Simulation summary

| Crystal | Symmetry | System | Method | Remark | Result | measured |
|---|---|---|---|---|---|---|
| Mo8P5 (molybdenum phosphide) | Pm, #6 | - | rev-vdW-DF2 | - | maximum phonon frequency without non-analytical term correction (NAC) 501 cm^-1; zero-point vibrational energy 0.046 eV per atom; S_vib at 298 K per mole of formula units 325.3 J/(mol K) | - |
| 8-formula-unit anatase TiO2 cell containing 2 Sb_Ti and 2 N_O | - | lowest arrangement found, stress-free, space group Pm, the ideal anatase cell's axes a ≤ b | PBEsol | the same calculation in PBEsol on the r2SCAN+rVV10 structure missed its lab check | ε∞,aa 6.88; ε∞ along b 6.11; electronic (ion-clamped) permittivity along c 6.45 | - |
| defect complex of N_O and H near the interface of amorphous Al2O3 on amorphous InGaZnO4 | - | 2.7 Å into the amorphous InGaZnO4 from interface 2 | r2SCAN | one site in one model; a metastable level in HSE06; the glass itself may hold the carrier; includes a wider rearrangement of the stack; an unsure charge correction; its depth differs with its charge; the same calculation in HSE06 missed its lab check | +3/+2 trap level above the valence band edge of amorphous InGaZnO4 1.27 eV | - |
| DB_In (back bonds to 2 P + 1 O) near the HfO2/InP interface on the In-terminated (001) face of InP | - | 0.9 Å into the InP from interface 2, the lower cation-terminated (001) face of InP against HfO2, total charge +1, reaction: In-H + H in a bond of the channel → bare In + H2 | HSE06 | one path at one site in one model; the bonds that change differ from those named; not checked against measurements | transition-state energy relative to an isolated neutral dangling bond, gas-phase H2 and a hole at the valence-band maximum of InP -0.22 eV | - |
| freestanding (100)-oriented antipolar Pbca Hf0.5Zr0.5O2 thin film with a thickness of 4 cation layers | - | indexed on a 10.0 × 5.2 × 5.1 Å cell, Hf and Zr in alternate planes, bare | r²SCAN+rVV10 | not checked against measurements; the k-mesh can miss a band edge | average ionization potential of the two surfaces 7.42 eV; electron affinity averaged over both surfaces 3.23 eV; theoretical bandgap (counting any surface states) 4.18 eV | - |
| additional Cl atom in a-MoN | - | mean over cells, most stable site half filled in equilibrium with ideal Cl2 gas | r2SCAN | not checked against measurements; a site's energy may be too low, if the glass itself settled; a most stable site has a host atom moved to another place, and a lower one may have been missed; the glass itself settled at a site, which makes this unsure; a learned potential made the glass | gas pressure at 25 °C as log₁₀(p/bar) -21.7; gas pressure at 100 °C as log₁₀(p/bar) -15.5; gas pressure at 400 °C as log₁₀(p/bar) -4.6 | - |
| vanadium disilicide | P6_222, #180 | (11-21) surface plane, outer planes as cut: VSi2/Si/VSi/VSi2 at depths of 0.0/0.3/0.4/1.8 Å | rev-vdW-DF2 | not checked against measurements | workfunction 4.59 eV | VSi2 (P6222): work function 3.2 eV (298 K) |
| amorphous Ga-Zn oxide (Ga:Zn = 5:1) | - | O atom (bonded to 2 Ga and 1 Zn; 3.90 Å from the defect) at an O vacancy (charge +2; the missing O was bonded to 3 Ga and 1 Zn; nearest metals Ga at 2.1 Å, Ga at 2.3 Å, Ga at 2.8 Å, Zn at 2.9 Å and Ga at 3.1 Å) | HSE06 on r²SCAN geometries | such values missed their lab check; a learned potential made the glass; includes a lasting rearrangement of the glass | ¹⁷O quadrupolar coupling constant C_Q 5.27 MHz | - |
| N absorbed interstitially just under the (110) surface of W | - | the most weakly bound atom of an adsorbed layer of 5.3 N atoms/nm² (3 per cell), with the others left on the surface, most stable site 2.15 to 4.3 Å deep | rev-vdW-DF2 | this method missed its lab check on pure metals | ΔE relative to on-surface N 2.70 eV | - |
| zinc-blende aluminum arsenide | F-43m, #216 | Be_Al | r2SCAN | - | beryllium Bader net charge at a total defect charge of -1 1.58 e | - |
| Cu on W's site in free-standing monolayer 2H-WSe2 | - | - | r²SCAN+rVV10+SOC | such values missed their lab check | (0/+1) thermodynamic transition level above the valence band edge -0.13 eV; (0/+1) thermodynamic transition level below the conduction band edge 1.54 eV; (+1/0) transition level referenced to vacuum -5.22 eV; (-1/0) thermodynamic transition level above the valence band edge 0.74 eV; (-1/0) thermodynamic transition level below the conduction band edge 0.67 eV; (0/-1) transition level referenced to vacuum -4.35 eV | - |
| cubic Y2O3 | Ia-3 | interstitial Si | HSE06 | a lower state may be missing; the host's gap may be too narrow; this method missed its lab check | (+2/+4) thermodynamic transition level above the valence band edge 3.57 eV; (+2/+4) thermodynamic transition level below the conduction band edge 2.09 eV; (0/+2) thermodynamic transition level above the valence band edge 4.21 eV; (0/+2) thermodynamic transition level below the conduction band edge 1.44 eV; (-2/0) thermodynamic transition level above the valence band edge 4.87 eV; (-2/0) thermodynamic transition level below the conduction band edge 0.78 eV | - |
| monoclinic ZrO2(001) on amorphous SiO2 | - | O atom (bonded to 2 Si at 1.69 Å and 1 Zr at 2.37 Å; 0.5 Å into the amorphous SiO2 from the interface) in a stack | HSE06 ΔSCF | atoms' shifts narrowly missed their lab check; one small model of the interface; includes this model's interface dipole | O 1s BE shift vs. the mean BE inside m-ZrO2 2.20 eV | - |
| amorphous In-Ga-Zn oxide (In:Ga:Zn = 1:3:2) | - | Ga atom (bonded to 4 O; 2.37 Å from the defect) at interstitial H (charge -1; as a hydroxyl; nearest metals Ga at 2.4 Å, Ga at 2.4 Å, In at 2.6 Å, In at 2.6 Å and Ga at 3.0 Å) | LAK on r²SCAN geometries | such values missed their lab check; a learned potential made the glass; it may ionize in a larger cell; metals trap two of the electrons, and in HSE06 such forms are almost never as stable as charge +1 | ⁷¹Ga C_Q 17.8 MHz | - |
| one H2 molecule on free-standing monolayer h-BN with a triangular nine-atom hole (six B and three N) whose 9 rim atoms each carry one H | - | - | rev-vdW-DF2 on r²SCAN+rVV10 geometries | r2SCAN+rVV10 missed its lab check on the few such cases measured | physisorption energy (negative if bound) -0.082 eV | - |
| gaseous ZnF2 | - | - | PBE0-D3(BJ) | - | dipole moment μ 0.00 D; energy of the highest occupied molecular orbital (HOMO) -10.58 eV; theoretical HOMO-LUMO gap (E_LUMO − E_HOMO) 8.65 eV; zero-point energy (ZPE) 10.4 kJ mol⁻¹; entropy S°(T) at T = 298 K 252 J/(mol K) | - |